[r2SCAN] monoclinic Sc₂Ge₂O₇(010) surface (P2₁/c, No. 14): E_surf = 1.02 J/m²
[r2SCAN] monoclinic zirconium copper silicide (Zr₂CuSi₂) (C2/m, No. 12), (112) slab: E_surf = 1.91 J/m²